Calculated properties

rev-vdW-DF2 predicts that the surface reaction Ta(HCl)(NH)Cl₂* → Ta(NH)Cl₂* + HCl* on the N termination of ε-phase TaN(101̄1) (remark: a reactant or product has no intact minimum) has a length of the breaking Ta-Cl bond in the transition state of 3.71 Å, a magnitude of the imaginary frequency at the transition state in the rigid-slab approximation of 43 cm⁻¹, a q_Bader(ads) at the TS of -0.51 e and a ΔE_ZPE‡ for the forward reaction of -0.01 eV.
r²SCAN+rVV10 gives CO₂ adsorbed on chlorinated m-HfO₂(1̄11) (2.3 nm⁻² terminal Cl, 6.9 nm⁻² bridging Cl) (coverage 0.76 per nm², intact) a Bader charge on the adsorbate (net, positive for electron loss) of -0.01 e and an adsorbate-induced shift of the vacuum level of -0.01 eV.
DFT-r2SCAN predicts that an O atom (bonded to 2 Ga and 2 Zn; 2.77 Å from the defect) at interstitial H (charge +1; as a hydroxyl; nearest metals Ga at 2.5 Å, Zn at 2.6 Å, Zn at 2.7 Å, In at 2.7 Å and Zn at 3.1 Å) in amorphous InGaZnO₄ (a-InGaZnO₄) (remark: such values missed their lab check; a learned potential made the glass) has a ¹⁷O quadrupole coupling C_Q (eQV_zz/h) of -2.11 MHz and an EFG asymmetry parameter η of 0.34.
ωB97M-V//ωB97X-D3(BJ) predicts that the gas-phase dissociation Bi(NMe2)3⁺ → Bi(NMe2)2⁺ + NMe2 (remark: not checked against measurements) has a fragmentation energy at 0 K of 1.25 eV.
DFT-HSE06 predicts that a Si dangling bond (backed by two N and one O) near the interface of Si2N2O on Si(001) (3.4 Å into the amorphous Si2N2O from interface 2, total charge 0, reaction: Si• + NH3 → Si-NH2 + H) (remark: one path at one site in one model; the bonds that change differ from those named; the released atom ends up bonded, not free; an end point may not be fully relaxed; not checked against measurements) has an ETS relative to neutral DB + NH₃(g) of 1.87 eV.
HSE06 ΔSCF on r²SCAN+rVV10 geometries gives a surface N atom (bonded to 3 Al, and to Si of the adsorbate; 0.2 Å above the adsorbate-free surface's top heavy atom) beside the adsorbed product of the step SiMe3(NMe2) → SiMe3* + NMe2* on clean AlN(101̄0) surface (coverage 1.08 per nm²) (remark: its lab check passed, but had no case like this; the product may have lower forms) a N 1s BE (vs. E_vac of the adsorbate-free surface, one-point calibration to experiment) of 401.92 eV and an EB(N 1s) − EB(substrate N 1s) of 0.80 eV.
DFT-r2SCAN predicts that a self-supporting film (orientation (111), thickness 0.87 nm) of TiSi₂ (titanium disilicide) (Fddd, #70) (with a the shortest axis and c the longest, 14 atomic layers, both faces Si-terminated and cut 0.28 Å above the next Si layer) (remark: this method missed its lab check on elements' work functions; partly reconstructed from the ideal cut) has a work function Φ of 5.03 eV.
optB88-vdW//rev-vdW-DF2 predicts that the MoH(a) → Mo(a) + H(a) dissociation step on the Si-terminated Mo₃Si(110) facet (remark: the same calculation in rev-vdW-DF2 missed its lab check) has an activation energy from the adsorbed reactant of 0.48 eV.